First-principles data

[LAK on r2SCAN geometries] 4H-SiC (space group P6₃mc) in which Mn replaces 2.78% of the Si atoms (1.3×10²¹ cm⁻³), neutral dopants periodically arranged on quasi-cubic sites (4 C neighbors, symmetry 3m), undoped lattice constants from r2SCAN, SOC omitted (remark: not checked against measurements; another form is close in energy, and other methods may prefer it; the conduction band edge is ill-defined): shift on doping of the lowest level into which the conduction band edge splits (minority spin) = -0.343 eV, spectral weight of the lowest level into which the conduction band edge splits (minority spin) = 31 %, shift on doping of the second-lowest level into which the conduction band edge splits (minority spin) = -0.037 eV, spectral weight of the second-lowest level into which the conduction band edge splits (minority spin) = 16 %, shift on doping of the third-lowest level into which the conduction band edge splits (minority spin) = 0.019 eV, spectral weight of the third-lowest level into which the conduction band edge splits (minority spin) = 16 %
[LDA] rock salt Zn0.67Mg0.33O with Ga on 8.33% of the cation sites and compensating vacancies on 4.17% of the cation sites, stress-free, one quasi-random Zn26Mg16Ga4O48 cell (remark: not checked against measurements): lattice constant a = 4.187 Å